The (102) surface plane of ZnBeGe2N4 (I-4) was studied in DFT-r2SCAN, where its E_surf equals 2.1 J/m². The (10-10) surface plane of Lu8Y7ScO24 (P-3m1) was studied in DFT-r2SCAN, where its E_surf equals 1.2 J/m². Within DFT-r2SCAN, the (112) surface plane of Ga4SnSb2Te (I-42m) (remark: may be polar) is found to have an E_surf of 0.6 J/m². Within r2SCAN+rVV10, the (110) surface of (XeF2)8(PF5)(IF5)7 (I4) is found to have an E_surf of 0.2 J/m².